First-principles data

At the r²SCAN+rVV10 level, RbBaAsSe4 [Pnma] shows a formation energy per atom of -1.14 eV per atom.